Compound  Case  Theory  Remark  Result
gas-phase reaction ZrCl3(NSi2H6) → ZrCl3 + NSi2H6  NSi2H6: disilylamido  ωB97M-V//PBE0-D3(BJ)  not checked against measurements  BDE_298 448.1 kJ/mol; ΔrG (298 K, 1 bar) 391 kJ/mol; ΔrG (500 K, 1 bar) 352 kJ/mol; ΔrG (700 K, 1 bar) 314 kJ/mol
gas-phase reaction Si(SiMe3)F3 → SiF3 + SiMe3  -  r2SCAN-D4//PBE0-D3(BJ)  -  BDE_298 336.1 kJ/mol
the gas-phase reaction SiMe3(SH) → SiMe3 + SH  -  r2SCAN-D4//PBE0-D3(BJ)  not checked against measurements  BDE_298 379.2 kJ/mol
the gas-phase reaction Se(iPr)Cl → SeCl + iPr  -  ωB97M(2)//PBE0-D3(BJ)  -  BDE_298 261.2 kJ/mol
gas-phase reaction Ga(dmp) → Ga + dmp  dmp: 3-dimethylaminopropyl  PBE0-D3(BJ)  not checked against measurements  BDE_298 280.8 kJ/mol; ΔS of reaction at T = 298 K and p = 1 bar 146 J/(mol K)
gas-phase reaction Hf(NHEt)(NMe2)3 → Hf(NMe2)3 + NHEt  -  PBE0-D3(BJ)  not checked against measurements  BDE_298 397.9 kJ/mol; ΔS of reaction at T = 298 K and p = 1 bar 174 J/(mol K)
gas-phase reaction AlMe2(iPr-amd) → AlMe2 + iPr-amd  iPr-amd: N,N'-diisopropylacetamidinato  PBE0-D3(BJ)  not checked against measurements  BDE_298 491.5 kJ/mol; ΔS of reaction at T = 298 K and p = 1 bar 200 J/(mol K)
gas-phase reaction SiCl3(NH2) → SiCl2(NH2) + Cl  -  r2SCAN-D4//PBE0-D3(BJ)  -  BDE_298 449.5 kJ/mol